DFT results

Within DFT-LDA, the (100) surface plane of ScB2N3 [C2/m] (film 10.9 angstroms in thickness) (remark: doubtful: it includes the strain energy of another functional's geometry) is found to have a surface energy γ of 0.60 J/m².

The (0001) surface of NaMo3Se3 [P63/m] (6.8 Å film) was studied in PET-OMAD-S (machine-learned potential), where its surface energy γ equals 1.06 J/m².